DFT results

| crystal | symmetry | system | method | surface energy per unit area [J m⁻²] |
|---|---|---|---|---|
| C2SiZr(11-20) slab | P6_3mc | 6.7 Å slab | PET-OMAD-S (machine-learned potential) | 1.41 |